DFT results

When Ni2SbTe (P-6m2) is calculated with r2SCAN, the avg. Bader charge (Ni) is -0.05 e, the avg. Bader charge (Sb) is 0.25 e and the avg. Bader charge (Te) is -0.14 e. We ran r2SCAN+rVV10 on KTl2TbCl6 (P21/c) and found that its avg. Bader charge (K) is 0.86 e, its avg. Bader charge (Tl) is 0.76 e, its avg. Bader charge (Tb) is 2.13 e and its avg. Bader charge (Cl) is -0.75 e. We ran r2SCAN on Ba2AlTaS6 (R-3m) and found that its avg. Bader charge (Ba) is 1.56 e, its avg. Bader charge (Al) is 2.39 e, its avg. Bader charge (Ta) is 2.23 e and its avg. Bader charge (S) is -1.29 e. We ran r2SCAN on Ni2Ir (C2/m) and found that its avg. Bader charge (Ni) is 0.18 e and its avg. Bader charge (Ir) is -0.36 e. We ran r2SCAN+U on SnNbMoO6 (P42nm) and found that its avg. Bader charge (Sn) is 2.61 e, its avg. Bader charge (Nb) is 2.92 e, its avg. Bader charge (Mo) is 2.04 e and its avg. Bader charge (O) is -1.26 e. When SrIrGa2 (Pmmn) is calculated with r2SCAN, the avg. Bader charge (Sr) is 1.37 e, the avg. Bader charge (Ir) is -1.65 e and the avg. Bader charge (Ga) is 0.14 e. When Ca2Cu2Sn (Immm) is calculated with r2SCAN, the avg. Bader charge (Ca) is 1.34 e, the avg. Bader charge (Cu) is -0.74 e and the avg. Bader charge (Sn) is -1.20 e. We ran r2SCAN+U on SrV3O7 (Pmmn) and found that its avg. Bader charge (Sr) is 1.69 e, its avg. Bader charge (V) is 2.10 e and its avg. Bader charge (O) is -1.14 e. We ran r2SCAN on Eu3Pd2P4 (C2/m) and found that its avg. Bader charge (Eu) is 1.44 e, its avg. Bader charge (Pd) is -0.58 e and its avg. Bader charge (P) is -0.79 e. When CuAsSe (P-3m1) is calculated with r2SCAN, the avg. Bader charge (Cu) is 0.38 e, the avg. Bader charge (As) is -0.02 e and the avg. Bader charge (Se) is -0.37 e. We ran r2SCAN+U on RbNp2Br11 (Ibam) and found that its avg. Bader charge (Rb) is 0.90 e, its avg. Bader charge (Np) is 2.16 e and its avg. Bader charge (Br) is -0.47 e. We ran r2SCAN+rVV10 on KLiMgBr4 (P21/m) and found that its avg. Bader charge (K) is 0.86 e, its avg. Bader charge (Li) is 0.90 e, its avg. Bader charge (Mg) is 1.69 e and its avg. Bader charge (Br) is -0.86 e. We ran r2SCAN on Ba2CuAu3Ge4 (P-4m2) and found that its avg. Bader charge (Ba) is 1.30 e, its avg. Bader charge (Cu) is -0.06 e, its avg. Bader charge (Au) is -0.85 e and its avg. Bader charge (Ge) is 0.00 e. When La5Sn3N (P63/mcm) is calculated with r2SCAN, the avg. Bader charge (La) is 1.43 e, the avg. Bader charge (Sn) is -1.78 e and the avg. Bader charge (N) is -1.80 e. When Cu5SeS2 (I4/mmm) is calculated with r2SCAN+rVV10, the avg. Bader charge (Cu) is 0.39 e, the avg. Bader charge (Se) is -0.68 e and the avg. Bader charge (S) is -0.63 e. When Ag8Zn2Ga (C2/m) is calculated with r2SCAN, the avg. Bader charge (Ag) is -0.11 e, the avg. Bader charge (Zn) is 0.31 e and the avg. Bader charge (Ga) is 0.27 e. When Mg2Rh3In5 (C2/c) is calculated with r2SCAN, the avg. Bader charge (Mg) is 1.53 e, the avg. Bader charge (Rh) is -1.26 e and the avg. Bader charge (In) is 0.14 e. We ran r2SCAN+rVV10 on K2CuSnCl5 (Cmc21) and found that its avg. Bader charge (K) is 0.86 e, its avg. Bader charge (Cu) is 0.61 e, its avg. Bader charge (Sn) is 1.30 e and its avg. Bader charge (Cl) is -0.72 e. When Cu15AuZn4 (P4/mmm) is calculated with r2SCAN, the avg. Bader charge (Cu) is -0.02 e, the avg. Bader charge (Au) is -0.60 e and the avg. Bader charge (Zn) is 0.23 e. We ran r2SCAN+rVV10 on MnUSe4 (P2/m) and found that its avg. Bader charge (Mn) is 1.16 e, its avg. Bader charge (U) is 1.96 e and its avg. Bader charge (Se) is -0.78 e. When Mn3O2F4 (Pmn21) is calculated with r2SCAN+U, the avg. Bader charge (Mn) is 1.83 e, the avg. Bader charge (O) is -1.15 e and the avg. Bader charge (F) is -0.79 e. We ran r2SCAN+rVV10 on LuScS2Cl2 (Pmm2) and found that its avg. Bader charge (Lu) is 2.03 e, its avg. Bader charge (Sc) is 1.94 e, its avg. Bader charge (S) is -1.28 e and its avg. Bader charge (Cl) is -0.71 e. When Cs2PbAt2Cl2 (I4/mmm) is calculated with r2SCAN+rVV10, the avg. Bader charge (Cs) is 0.84 e, the avg. Bader charge (Pb) is 1.15 e, the avg. Bader charge (At) is -0.66 e and the avg. Bader charge (Cl) is -0.75 e. We ran r2SCAN+U on Ca2MnPtO6 (C2/m) and found that its avg. Bader charge (Ca) is 1.61 e, its avg. Bader charge (Mn) is 2.00 e, its avg. Bader charge (Pt) is 1.63 e and its avg. Bader charge (O) is -1.14 e.